First-principles data

[LDA] PbSiO4 (Pmn21), (100) surface, 7.5 Å film: surface energy = 1.04 J/m²
[vdW-DF2] BaZnPF(100) (P4/nmm), 6.3 Å film: surface energy = 0.76 J/m²
[PBE] Hg2P3Cl(001) (C2/c), 7.5 Å film (remark: doubtful: it includes the strain energy of another functional's geometry): surface energy = 0.66 J/m²
[PBE] Cs2SnBr2I4 (Imm2), (110) surface, 13.7 Å film: surface energy = 0.04 J/m²
[PBE] WMoSi4(100) (C2/m), 12.1 Å film (remark: doubtful: it includes the strain energy of another functional's geometry): surface energy = 2.40 J/m²
[r2SCAN] CaGe(001) (Cmcm), 7.9 Å film: surface energy = 0.80 J/m²
[r2SCAN] GaAl3As3Bi(11-20) (R3m), 10.3 Å film: surface energy = 0.60 J/m²
[rev-vdW-DF2] PdNiSi2(001) (P21/m), 17.5 Å film (remark: doubtful: it includes the strain energy of another functional's geometry): surface energy = 1.93 J/m²
[r2SCAN] cubic aluminum antimonide(110), 8.7 Å film: surface energy = 0.65 J/m²
[PBEsol] rh-indium(III) oxide(0001), 9.7 Å film: surface energy = 1.20 J/m²
[PET-MAD-S 1.6+D3(BJ) (machine-learned potential)] Al4As3Sb (R3m), (11-20) surface, 8.3 Å film: surface energy = 0.86 J/m²
[PET-OMat-S+D3(BJ) (machine-learned potential)] GaAl2N3(11-20) (P3m1), 7.8 Å film: surface energy = 2.53 J/m²